Simulation summary

YHg (space group Pm-3m, #221), under biaxial strain of -1% in the (001) plane; LDA (VWN); calculated band gap 0.00 eV